## thermal atomic layer deposition of Ru on Ru(0001) using Ru(cod)(CO)3 followed by NH3 and then H2, doses: 10 Pa for 2 s then 100 Pa for 10 s then 100 Pa for 10 s, with 5 s purges, cod: 1,5-cyclooctadiene
a mean-field microkinetic model on RPBE//rev-vdW-DF2 (worse than guessing on published processes) results
remark: this model missed its lab check; the model has no sink for the precursor's carbon, so any that stays limits growth; self-limited growth, with solid C favoured
net number of Ru atoms deposited per unit area per cycle at 400 °C: 0.19 atoms/nm²

## thermal RuSi ALD with Ru3(CO)12 in the first half-cycle and SiH2I2 in the second on the Ru/Si-terminated RuSi(110) substrate (CsCl structure type), doses: 10 Pa for 2 s then 100 Pa for 10 s, with 5 s purges
a mean-field microkinetic model on rev-vdW-DF2 (worse than guessing on published processes) results
remark: this model missed its lab check; growth from the precursor alone may be false; the model has no sink for the precursor's carbon, so any that stays limits growth; some by-products' volatility is assumed; by-products leave only because the model's crowding weakens their binding; unlimited, CVD-like growth from an endless supply of gas, off the film's composition, with solid C favoured
net number of Ru atoms deposited per unit area per cycle at 100 °C: 0.70 atoms/nm²
net number of Si atoms deposited per unit area per cycle at 100 °C: 1.1 atoms/nm²
net number of Ru atoms deposited per unit area per cycle at 200 °C: 460 atoms/nm²
net number of Si atoms deposited per unit area per cycle at 200 °C: 690 atoms/nm²
net number of Ru atoms deposited per unit area per cycle at 400 °C: 140000 atoms/nm²
net number of Si atoms deposited per unit area per cycle at 400 °C: 210000 atoms/nm²